Ca$_2$ZrTiO$_6$ in I4/m by optB86b-vdW (remark: doubtful: it includes the strain energy of another functional's geometry) -> formation energy -3.4 eV/atom
wurtzite InSb, +2.4% uniaxial strain along [1-100], other dimensions held by PBE+D3 -> energy relative to the unstrained cell 4.265 meV/atom, uniaxial stress, positive in tension 1.578 GPa
CdMnTe$_2$ in Cm, -0.75% biaxial strain in the (001) plane by DFT (PBE) -> volume 34 Å³/atom
CaTiFe$_4$ in F$\bar{4}$3m, on the lattice of CaZrFe4 by DFT (PBE) (remark: doubtful) -> magnetic moment 0.9 μB/atom